Calculations on Mg2As2O7 (Cm) with r²SCAN+rVV10 yield an incompressibility of 90 GPa. With r2SCAN, we obtain for K2LiIrF6 (Fm-3m) an incompressibility of 57 GPa. Calculations on half-Heusler ZrPdPb (F-43m) with PBE yield a ρ of 9.88 g cm⁻³, a signed distance to the hull of all other phases (positive above) of -46 meV/atom and a cohesive energy (E_coh) of 4.80 eV atom⁻¹. With PBE, we obtain for TmPd4In3 (P4/mmm) (remark: 4f moments left out) a magnetic moment of 0.00 μ_B/atom. Calculations on Hf4ReCu3 (Im-3m) with PBE yield an average volume per atom of 17.2 A^3/atom. With r²SCAN+rVV10, we obtain for Cs2CuAlCl6 (I-42m) a ρ of 2.72 g cm⁻³, a signed distance to the hull of all other phases (positive above) of 88 meV/atom and a cohesive energy (E_coh) of 3.53 eV atom⁻¹. Calculations on SrNb2V2O11 (Cm) with r2SCAN yield an average volume per atom of 14.8 A^3/atom. With optB86b-vdW, we obtain for ordered ReTe0.5Se1.5 (P-1) a ρ of 9.18 g cm⁻³ and a signed distance to the hull of all other phases (positive above) of 38 meV/atom. With r2SCAN, we obtain for RbBiCdF6 (P-6) an average volume per atom of 14.3 A^3/atom. With r2SCAN, we obtain for Ba2CaOsO6 (Fm-3m) (remark: the magnetic order is undecided) a magnetic moment of 0.20 μ_B/atom. With HSE06, we obtain for AlCr(BO3)2 (R-3) an E_f of -2.64 eV atom⁻¹. With r2SCAN, we obtain for Ca2Pd6Ge (Fm-3m) a calculated band gap Eg of 0.00 eV. With r²SCAN+D4, we obtain for YAc3Te6 (R-3c) an average volume per atom of 35.6 A^3/atom. Calculations on SnMoF6 (R-3) with r²SCAN+U yield a calculated lowest direct bandgap of 1.59 eV. With r²SCANh, we obtain for VO2 (P21/c) a maximum local moment m_max of 0.78 μB, a magnetisation μ0M of 0.36 T and an energetic preference for ferromagnetism over the lowest-lying alternative ordering of 11 meV per magnetic atom. With r2SCAN, we obtain for GdWB2 (C2/m) an incompressibility of 169 GPa.